Calculated properties

Crystal & Symmetry & Case & Theory & Remark & Result \\
\hline
SnSSe & - & ultrathin sheet & LDA & - & hole mass (harmonic mean over directions) 0.350 m_e \\
monoclinic Te$_2$TiO$_6$ & P2$_1$/c, #14 & - & PBEsol & - & hole mass (harmonic mean over directions) 1.580 m_e \\
monoclinic Y$_2$AlSc$_4$N$_7$ & C2/m, #12 & - & PBE & doubtful: the gap is so narrow that the bands may be inverted & hole mass (harmonic mean over directions) 0.384 m_e \\
trigonal PbSbAsO$_6$ & P312, #149 & - & PBE & - & hole mass (harmonic mean over directions) 0.672 m_e; shear modulus (Hill average) 47.44 GPa; Young's modulus (Hill average) 123.3 GPa; highest zone-centre vibration of the computed cell 653.5 cm⁻¹; energy of mixing from PbAs2O6 and PbSb2O6 in the P-31m structure 12.95 meV/atom; Poisson's ratio (Hill average) 0.300 \\
4H-tin(IV) sulfide & - & ultrathin sheet, 2 layers & PBEsol+D3 & - & hole mass (harmonic mean over directions) 0.458 m_e \\
rhombohedral InAlO$_3$ & R3c, #161 & - & PBEsol & - & hole mass (harmonic mean over directions) 2.686 m_e; shear modulus (Hill average) 101.8 GPa; Young's modulus (Hill average) 257.2 GPa; elastic constant C11 376.0 GPa; elastic constant C12 155.3 GPa; elastic constant C13 92.40 GPa \\
hexagonal boron nitride & P$\bar{6}$m2, #187 & ultrathin sheet, 1 layer & LDA & - & hole mass (harmonic mean over directions) 0.619 m_e \\
Nb2SeS3Br4 & Cm & sheet, 2 layers & r2SCAN+D3(BJ) & doubtful & hole mass (harmonic mean over directions) 3.207 m_e \\
rhombohedral Li$_2$Zn$_2$PAs & R3m, #160 & - & LDA & - & hole mass (harmonic mean over directions) 0.146 m_e \\
orthorhombic Y$_2$TaNbO$_8$ & Immm, #71 & - & AM05 & - & hole mass (harmonic mean over directions) 2.370 m_e \\
rhombohedral LuInAl$_2$O$_6$ & R3, #146 & - & AM05 & doubtful & hole mass (harmonic mean over directions) 2.071 m_e \\
monoclinic MgCd$_2$ZnTe$_4$ & Cm, #8 & - & MS2 & - & hole mass (harmonic mean over directions) 0.259 m_e \\